Computed values

r2SCAN run on cubic trinickel silicide (Ni3Si) (Pm-3m, cubic), In-on-Ni substitution finished: Bader charge of In = 0.48 e, magnetic moment of In = 0 μB, relaxation volume = 11.0 Å³, shortest In-Ni distance = 2.51 Å, shortest In-Si distance = 2.67 Å
HSE06-D3(BJ) on r2SCAN+rVV10 geometries run on HfS2-supported HfSSe layer (S-Hf-Se bottom to top) under the AbC AcB → AbC BaC sliding transition, stacking written from the bottom layer up, anion sites capitalized, lattice mismatch fully accommodated by strain (remark: not checked against measurements) finished: change in the electrostatic potential step (vacuum above minus below) = -32.9 mV, switchable 2D polarization (half the magnitude of the change in the vertical dipole per area) = 0.146 pC/m
transition-state theory on r2SCAN+rVV10 run on otherwise H-terminated Ge(001)-(2×1), reaction SiH2Br2(g) → SiH2Br* + Br* (dissociative adsorption) at the two atoms of one dimer (bare Ge and bare Ge), 2.56 nm² surface cell (remark: this method missed its lab check on barriers; a barrierless path may exist) finished: log10 of the rate of crossing the barrier in s⁻¹ (from the gas at 1 Torr, per free site, 300 °C) = 2.6, log10 of the rate of crossing the barrier in s⁻¹ (from the gas at 1 Torr, per free site, 400 °C) = 2.3, log10 of the rate of crossing the barrier in s⁻¹ (from the gas at 1 Torr, per free site, 500 °C) = 2.1, log10 of the rate constant of crossing the barrier in s⁻¹ (from the adsorbed state, 300 °C) = 10.5, log10 of the rate constant of crossing the barrier in s⁻¹ (from the adsorbed state, 400 °C) = 10.6, log10 of the rate constant of crossing the barrier in s⁻¹ (from the adsorbed state, 500 °C) = 10.8
r2SCAN on r2SCAN+rVV10 geometries run on bare Rh(111), Pt atom (bonded to 4 C, and to 3 Rh of the surface) of intact adsorbed Pt(MeCp)Me3, coverage 1.01 per nm² (remark: partly dissociated, with a bond stretched by over 18%) finished: Bader charge of Pt (ground state) = 0.30 e, Bader charge of Pt (with the core hole, counting its charge) = 0.24 e, adsorbate's gain of Bader electrons with the core hole (which overstates the charge transfer) = 0.94
r2SCAN run on amorphous In-Ga-Zn oxide (In:Ga:Zn = 1:4:1), O atom (bonded to 1 In and 2 Ga; 3.96 Å from the defect) at interstitial H (charge +1; as a hydroxyl; nearest metals Ga at 2.5 Å, Ga at 2.6 Å, Ga at 2.6 Å, Ga at 3.1 Å and Ga at 3.2 Å) (remark: such values missed their lab check; a learned potential made the glass) finished: quadrupole coupling C_Q of ¹⁷O = 4.43 MHz, field-gradient asymmetry η = 0.80
r2SCAN-D4//ωB97X-D3(BJ) run on electron-impact ion-pair formation from the gas-phase TiCl4–pyridine adduct, giving TiCl4⁻ and the pyridine radical cation with the electron scattered, py: pyridine (remark: not checked against measurements) finished: thermochemical threshold energy at 0 K = 7.02 eV
r2SCAN+rVV10 run on hydroxylated m-ZrO2(-111) (4.5 μ-OH per nm²), band of the Hf-Cl stretch of Cl bonded to Hf (mixed with the antisymmetric Zr-O stretch of O bonded to Hf and two Zr; one mode per cell) at the reacting site after the step O-H* + HfCl4 → O-HfCl3* + HCl, cell area 1.3 nm² (remark: the product may have lower forms; less sure, as it couples to atoms that were held) finished: share of the named motion in the band = 47 %
LAK with a full core hole on r2SCAN geometries run on amorphous oxide with a metal composition of In:Ga:Zn = 2:1:3, O atom (neighbours Ga at 1.84 Å (which has 4 O), Zn at 1.87 Å (4 O), In at 2.19 Å (6 O); 2.65 Å from the defect) at an O vacancy (charge +2; the missing O was bonded to 2 In and 1 Zn; nearest metals In at 2.3 Å, In at 2.5 Å, Zn at 2.8 Å, Ga at 2.9 Å and Ga at 3.0 Å), 1 eV line broadening, absolute energy scale set by the measured peak of ZnO (remark: not checked against measurements; a learned potential made the glass) finished: peak cross-section of the O K-edge absorption (1st of 2 peaks) = 0.96 Mb, peak cross-section of the O K-edge absorption (2nd of 2 peaks) = 0.41 Mb
DD-PBE0 on HSE06 geometries run on HfSiO4 (I41/amd), P on Si's site next to P on Si's site, charge +1, spin 1/2, about C1 symmetry, nucleus: Hf with 8 O at 2.10 to 2.37 Å, 3.52 Å from the atom with the most spin (remark: this charge is never the stable one; the isotropic part lacks core polarization) finished: isotropic ¹⁷⁷Hf hyperfine coupling a = -6.66 MHz, axial ¹⁷⁷Hf hyperfine coupling b (A∥ = a + 2b) = 0.41 MHz
r2SCAN + one-dimensional multiphonon theory with HSE06 coupling run on cubic yttrium oxide, Sb-on-Y substitution, Y site surrounded by 6 O atoms averaging 2.28 Å away, m_tot(q = +1) = 1 μB, m_tot(q = 0) = 0 μB (remark: one charge is never the lowest (negative U); other routes probably dominate; such values missed their lab check badly, and real capture can be far faster) finished: direct multiphonon capture cross-section at 300 K (electron capture at charge +1) = 3.7e-17 cm²
PBEsol on HSE06 geometries run on MgO (Fm-3m), Ti on Mg's site next to a vacancy of Mg, charge +1, spin 1/2, about Cs symmetry, nucleus: O with 5 Mg at 2.01 to 2.07 Å, 3.06 Å from the atom with the most spin, mean of 2 alike (remark: HSE06, which gave the structure, may spread the hole too far) finished: isotropic ¹⁷O hyperfine coupling a = -2.56 MHz, axial ¹⁷O hyperfine coupling b (A∥ = a + 2b) = -9.71 MHz, quadrupole coupling eQVzz/h of ¹⁷O = 1.03 MHz, net spin on the atom (in its Voronoi cell) = 0.064 electrons
HSE06 run on O interstitial in an amorphous In-Zn mixed oxide (In:Zn = 1:5 by moles of metal) (remark: a learned potential made the glass; not checked against measurements; it may sooner change its charge at most sites; a lower hop is often missed) finished: standard deviation over sites of the lowest single-hop barrier (charge -2, the spare oxide ion moves on) = 0.39 eV, standard deviation over sites of the lowest single-hop barrier (charge 0, the O-O bond passes to another pair of O) = 0.22 eV